First-principles data

formula & space group & case & functional & result \\
\hline
BaLaSn intermetallic & I4/mmm & - & Eliashberg theory (on r2SCAN's linear response, with PBEsol's spin-orbit correction) & coherence length without defects in r2SCAN, with any correction for spin-orbit coupling 216 nm; product of λ and the phonons' mean square energy in r2SCAN, with any correction for spin-orbit coupling 32 meV²; logarithmic mean energy of the phonons that couple in r2SCAN, with any correction for spin-orbit coupling 5.9 meV \\
TiTaRu2 & Fm-3m & - & Eliashberg theory (on r2SCAN's linear response, with PBEsol's spin-orbit correction) & coherence length without defects in r2SCAN, with any correction for spin-orbit coupling 48 nm; product of λ and the phonons' mean square energy 268 meV²; logarithmic mean energy of the phonons that couple in r2SCAN, with any correction for spin-orbit coupling 17.1 meV \\
gold antimonide AuSb & P6₃/mmc & spin-orbit: if heavy & Eliashberg theory (on r2SCAN's linear response, with PBEsol's spin-orbit correction) & coherence length without defects in r2SCAN, with any correction for spin-orbit coupling 252 nm; spread of the superconducting gap over the Fermi surface in r2SCAN, with any correction for spin-orbit coupling 22 %; product of λ and the phonons' mean square energy in r2SCAN, with any correction for spin-orbit coupling 63 meV² \\
D03 Ta₃W & - & - & Eliashberg theory (on r2SCAN's linear response, with PBEsol's spin-orbit correction) & coherence length without defects in r2SCAN, with any correction for spin-orbit coupling 185 nm; product of λ and the phonons' mean square energy 158 meV²; logarithmic mean energy of the phonons that couple in r2SCAN, with any correction for spin-orbit coupling 13.9 meV \\
ScHf₂Sn intermetallic & P4/mmm & spin-orbit: if heavy & Eliashberg theory (on r2SCAN's linear response, with PBEsol's spin-orbit correction) & coherence length without defects in r2SCAN, with any correction for spin-orbit coupling 121 nm; spread of the superconducting gap over the Fermi surface in r2SCAN, with any correction for spin-orbit coupling 34 %; product of λ and the phonons' mean square energy in r2SCAN, with any correction for spin-orbit coupling 125 meV² \\
scandium hafnium nitride ScHf₂N₃ & P-3m1 & - & Eliashberg theory (on r2SCAN's linear response, with PBEsol's spin-orbit correction) & coherence length without defects in r2SCAN, with any correction for spin-orbit coupling 185 nm; product of λ and the phonons' mean square energy in r2SCAN, with any correction for spin-orbit coupling 1018 meV²; logarithmic mean energy of the phonons that couple 29.6 meV \\
Sc2IrIn & Fm-3m & spin-orbit: if heavy & Eliashberg theory (on r2SCAN's linear response, with PBEsol's spin-orbit correction) & coherence length without defects in r2SCAN, with any correction for spin-orbit coupling 507 nm; product of λ and the phonons' mean square energy 78.5 meV² \\
ZrTaC2 & R-3m & - & Eliashberg theory (on r2SCAN's linear response, with PBEsol's spin-orbit correction) & coherence length without defects in r2SCAN, with any correction for spin-orbit coupling 158 nm; product of λ and the phonons' mean square energy in r2SCAN, with any correction for spin-orbit coupling 1246 meV²; logarithmic mean energy of the phonons that couple in r2SCAN, with any correction for spin-orbit coupling 30.0 meV \\
La₂Cu₂Hg intermetallic & Cmmm & - & Eliashberg theory (on r2SCAN's linear response, with PBEsol's spin-orbit correction) & coherence length without defects in r2SCAN, with any correction for spin-orbit coupling 97 nm; product of λ and the phonons' mean square energy 64.5 meV²; logarithmic mean energy of the phonons that couple in r2SCAN, with any correction for spin-orbit coupling 7.0 meV \\
Ta₇Mo₅ intermetallic & P4/mmm & spin-orbit: if heavy & Eliashberg theory (on r2SCAN's linear response, with PBEsol's spin-orbit correction) & coherence length without defects in r2SCAN, with any correction for spin-orbit coupling 609 nm; product of λ and the phonons' mean square energy in r2SCAN, with any correction for spin-orbit coupling 173 meV² \\
gold antimonide Au₂Sb₃ & P6₃/mmc & spin-orbit: if heavy & Eliashberg theory (on r2SCAN's linear response, with PBEsol's spin-orbit correction) & coherence length without defects in r2SCAN, with any correction for spin-orbit coupling 200 nm; spread of the superconducting gap over the Fermi surface in r2SCAN, with any correction for spin-orbit coupling 38 %; product of λ and the phonons' mean square energy in r2SCAN, with any correction for spin-orbit coupling 70 meV² \\
titanium tin nitride Ti₃SnN & Cmcm & spin-orbit: if heavy & Eliashberg theory (on r2SCAN's linear response, with PBEsol's spin-orbit correction) & coherence length without defects in r2SCAN, with any correction for spin-orbit coupling 1207 nm; product of λ and the phonons' mean square energy in r2SCAN, with any correction for spin-orbit coupling 335 meV² \\